RhSn2 [#140] (compare: structure) was studied in PBEsol against the same structure, where its PBEsol energy relative to the lower-energy structure in its trial report equals -12 meV per atom.